First-principles data

Q: What does HSE give for chalcopyrite zinc silicon arsenide (-2.4% biaxial strain in the (110) plane)?
A: The atomic volume is 21 Å³/atom.

Q: What does r²SCAN+rVV10 give for CdZn₃Mg₄S₈ (space group C2)?
A: The calculated lowest direct bandgap is 3.082 eV.

Task: estimate the GGA-PBEsol result for InRhCa (space group Pnma).
Answer: calculated energy band gap 0.0 eV

Task: estimate the r²SCAN result for Sc₃Y₃C₂ (space group C2).
Answer: atomic volume 23 Å³/atom